MoTa2Ti in Fm-3m, #225 was studied in PBEsol (remark: without LO-TO splitting), where its top zone-centre optical mode equals 233 cm^-1.
WMo2Cr in F-43m (-2.25% biaxial strain in the (001) plane, other dimensions held) was studied in BEEF-vdW (remark: without LO-TO splitting), where its top zone-centre optical mode equals 280 cm^-1.
ZrCu2 in P21/m (on the lattice of ZrGe2) was studied in MACE-MPA-0 (machine-learned potential) (remark: without LO-TO splitting), where its top zone-centre optical mode equals 211 cm^-1.
Within PBEsol, WTa4C2N3 in P3m1, #156 (remark: without LO-TO splitting) is found to have a top zone-centre optical mode of 719 cm^-1.
Within r2SCAN, HfPdPb in F-43m (remark: without LO-TO splitting) is found to have a top zone-centre optical mode of 176 cm^-1.
Within PET-MAD-S 1.6 (machine-learned potential), Nb2Hf in Cmcm, #63 (remark: without LO-TO splitting) is found to have a top zone-centre optical mode of 199 cm^-1.
V4C2SSe in P-6m2, #187 was studied in MACE-MPA-0 (machine-learned potential) (remark: without LO-TO splitting), where its top zone-centre optical mode equals 437 cm^-1.
GaAgFr2F6 in Fm-3m, #225 (-0.75% equibiaxial strain in (111)) was studied in r2SCAN (remark: without LO-TO splitting), where its top zone-centre optical mode equals 503 cm^-1.
Al3InP2SbAs in Amm2, #38 was studied in SG4 (remark: without LO-TO splitting), where its top zone-centre optical mode equals 394 cm^-1.
Within PBEsol, Zn4CdSe4Te in R3m, #160 (+1.6% biaxial strain parallel to (11-20), zero out-of-plane strain) (remark: without LO-TO splitting) is found to have a top zone-centre optical mode of 220 cm^-1.
B19 TiAu in Pmma was studied in EAM (force field) (remark: without LO-TO splitting), where its top zone-centre optical mode equals 217 cm^-1.
Within r2SCAN, HfS in P6_3/mmc, #194 (keeping the TiS lattice) (remark: without LO-TO splitting) is found to have a top zone-centre optical mode of 436 cm^-1.
Within r2SCAN, ZrNbAs in I4/mmm (+1.6% biaxial strain in the (001) plane) (remark: without LO-TO splitting) is found to have a top zone-centre optical mode of 267 cm^-1.
Within HSE06, InMoZr2 in P4/mmm, #123 (remark: without LO-TO splitting) is found to have a top zone-centre optical mode of 239 cm^-1.
Within PBEsol, AlZn2CuY4 in R-3m, #166 (remark: without LO-TO splitting) is found to have a top zone-centre optical mode of 249 cm^-1.
BiY2O2 in I4/mmm, #139 (+1.2% equibiaxial strain in (100)) was studied in r2SCAN (remark: without LO-TO splitting), where its top zone-centre optical mode equals 536 cm^-1.
Al6CuRh in P4/mmm, #123 was studied in MACE-MPA-0 (machine-learned potential) (remark: without LO-TO splitting), where its top zone-centre optical mode equals 332 cm^-1.
Pd2PtMg in P4/mmm, #123 (-2% equibiaxial strain in (001)) was studied in vdW-DF-cx (remark: without LO-TO splitting), where its top zone-centre optical mode equals 296 cm^-1.
BeCaSbH in P3m1, #156 was studied in PET-OMat-S (machine-learned potential) (remark: without LO-TO splitting), where its top zone-centre optical mode equals 1507 cm^-1.
Within HSE06+D3, CdI2-type VI2 in P-3m1, #164 (uniaxial strain ε = -1.5% along [1-100]) (remark: without LO-TO splitting) is found to have a top zone-centre optical mode of 215 cm^-1.
c-Zr3N4 in I-43d (+0.5% biaxial strain in the (110) plane) was studied in HSE06 (remark: without LO-TO splitting), where its top zone-centre optical mode equals 685 cm^-1.
Within HSE06, GaZn2V in P4/mmm, #123 (remark: without LO-TO splitting) is found to have a top zone-centre optical mode of 270 cm^-1.
ZrLi2P2 in P-3m1, #164 was studied in r2SCAN (remark: without LO-TO splitting), where its top zone-centre optical mode equals 426 cm^-1.
ZnGePAs in R3m, #160 was studied in HSE06 (remark: without LO-TO splitting), where its top zone-centre optical mode equals 389 cm^-1.
Within Stillinger-Weber (force field), Hg4STe3 in P3m1, #156 (remark: without LO-TO splitting) is found to have a top zone-centre optical mode of 315 cm^-1.
Yb6LuScO2 in Fm-3m was studied in r2SCAN (remark: doubtful; without LO-TO splitting), where its top zone-centre optical mode equals 227 cm^-1.
Within PET-MAD-S 1.6 (machine-learned potential), Sn5Ge2Si3 in Imm2, #44 (remark: without LO-TO splitting) is found to have a top zone-centre optical mode of 408 cm^-1.
Cs2GeF2Cl4 in I4/mmm, #139 (at 3 GPa) was studied in PBEsol (remark: without LO-TO splitting), where its top zone-centre optical mode equals 550 cm^-1.
Li2AgSbS4 in I-42m was studied in PBEsol (remark: without LO-TO splitting), where its top zone-centre optical mode equals 391 cm^-1.
Al2Ga2AsSb3 in R3m, #160 was studied in PBEsol (remark: without LO-TO splitting), where its top zone-centre optical mode equals 351 cm^-1.
Within PBEsol, CuBC4N4 in P-43m (-1.6% biaxial strain in the (001) plane) (remark: without LO-TO splitting) is found to have a top zone-centre optical mode of 2269 cm^-1.
RbCdBiF6 in P312 was studied in PBEsol (remark: without LO-TO splitting), where its top zone-centre optical mode equals 416 cm^-1.